crystal & symmetry & method & result \\
\hline
Dy$_5$S$_7$ & C2/m, monoclinic & DFT-r2SCAN & imaginary part of the dielectric constant due to interband transitions at 0.5 eV 1.3; imaginary part of the dielectric constant due to interband transitions at 0.75 eV 3.7; imaginary part of the dielectric constant due to interband transitions at 1 eV 4.4; imaginary part of the dielectric constant due to interband transitions at 1.25 eV 3.4; imaginary part of the dielectric constant due to interband transitions at 1.5 eV 2.7; imaginary part of the dielectric constant due to interband transitions at 2 eV 1.2 \\
CaMg$_6$VO$_8$ & P4/mmm, tetragonal & r2SCAN+U shifted to the HSE06 gap & long-wavelength limit of the optical refractive index n$_∞$ 1.81; high-frequency dielectric constant 3.28; refractive index n (λ = 589 nm) 1.84; birefringence Δn at long wavelengths 0.044; 589 nm birefringence 0.053; Abbe number (ν$_d$) 40 \\
Pd$_6$As$_2$Se & C2/m, monoclinic & DFT-r2SCAN & real dielectric function ε$_1$(633 nm) -5.4; optical dielectric constant (imaginary part, 633 nm) 19 \\
Pt$_6$Cu$_5$ & P1, triclinic & DFT-r2SCAN & average net Bader charge per Pt atom -0.27 e; average net Bader charge per Cu atom 0.33 e \\
In$_2$(N$_2$H$_6$)F$_8$·2H$_2$O & P-1, triclinic & r2SCAN+rVV10 & second-order elastic constant C$_{24}$ -5.9 GPa; second-order elastic constant C$_{25}$ -6.4 GPa; second-order elastic constant C$_{26}$ -16.7 GPa; second-order elastic constant C$_{34}$ 6.1 GPa; second-order elastic constant C$_{35}$ -5.1 GPa; second-order elastic constant C$_{36}$ -9.8 GPa \\
EuNpO$_4$ & C2/c, monoclinic & r2SCAN+U & Eu 5d orbital occupancy per atom 1.1; VBM-referenced center of mass of the occupied Eu 5d partial DOS -3.49 eV; Eu 4f orbital occupancy per atom 6.2; VBM-referenced center of mass of the occupied Eu 4f partial DOS -1.14 eV; Np 6d orbital occupancy per atom 1.5; VBM-referenced center of mass of the occupied Np 6d partial DOS -4.00 eV \\
Ba$_2$Sb$_2$O$_2$Se$_3$ & C2/m, monoclinic & r2SCAN+rVV10 & second-order elastic constant C$_{44}$ 21.9 GPa; second-order elastic constant C$_{55}$ 25.4 GPa; second-order elastic constant C$_{66}$ 26.2 GPa; second-order elastic constant C$_{15}$ 9.9 GPa; second-order elastic constant C$_{25}$ 9.1 GPa; second-order elastic constant C$_{35}$ 8.9 GPa \\
SrCa$_3$Mn$_2$O$_8$ & P4mm, tetragonal & DFT-HSE06 & calculated min. direct gap 2.48 eV \\